compound & space group & system & functional & computed energy band gap [eV] \\
\hline
monoclinic BrGaH & C2/m, monoclinic & - & PBEsol & 2.06 \\
LiInSn2O6 & R3 & - & ωB97X & 8.16 \\
orthorhombic H2OTe & Pca2_1, orthorhombic & - & DD-r2SCANH+SOC & 2.33 \\
tetragonal AuTa4 & I4/m, tetragonal & (110) biaxial strain, ε = +2% & HISS & 0.00 \\